Task: estimate the LDA result for BaCuAl2 in R-3m.
Answer: density of states within about 0.2 eV of the Fermi level 0.788 states/eV per atom and mean Fermi velocity 4.177 10⁵ m/s